Simulation summary

## InAlN2 (P3m1), +0.5% uniaxial strain along [0001]
AM05 results
calculated direct band gap: 0.544 eV
experiment: Al0.5In0.5N (alloy, wurtzite, P63mc): optical gap = 2.56 eV (film, sputtered on sapphire, degenerate n-type 10^20-10^21 cm-3, Burstein-Moss shifted)

## TiSnS4, 2D slab, +1% biaxial strain in its plane
GGA-PBE results
remark: doubtful: the gap is so narrow that the bands may be crossed or inverted
calculated direct band gap: 0.703 eV

## cubic CaCdCo4O8 (F-43m), +2% biaxial strain in the (001) plane
HSE06 results
calculated direct band gap: 3.600 eV

## monoclinic HfSSe (P21/m), +1.6% uniaxial strain along [001]
HSE06 results
calculated direct band gap: 1.472 eV

## hexagonal thallium carbonate (P63/mcm)
HSE06@PBE results
calculated direct band gap: 2.048 eV

## RbKH4N2 (Pm), +1.5% uniaxial strain along [100]
LDA results
calculated direct band gap: 2.160 eV

## monoclinic ordered GeS0.5Te0.5 (Cm), +1.2% uniaxial strain along [100]
TPSS results
calculated direct band gap: 0.818 eV

## Al3B2P2As3 (R3m), -3% biaxial strain in the (11-20) plane, other dimensions held
AM05 results
calculated direct band gap: 0.770 eV